{"compound": "tetragonal Rb2K4CdP2Te", "space_group": "No. 123", "method": "HSE06, on r2SCAN's cells", "linear pressure coefficient of E_g from HSE06 [meV per GPa]": 138, "volume deformation potential a_V of the HSE06 gap [eV]": -2.29}